crystal; case; functional; Bader charge of Lu (average) [e]; Bader charge of Zr (average) [e]; Bader charge of O (average) [e]
orthorhombic antipolar ZrO2 (space group No. 61, Pbca) containing lutetium on 6.25% of its cation sites and charge-balancing oxygen vacancies on 1.56% of its O sites; in-plane lattice fixed to the polar phase's (111) plane at -2% biaxial strain, most stable orientation of this phase, one Zr30Lu2O63 special quasirandom structure; r2SCAN+rVV10; 2.19; 2.68; -1.35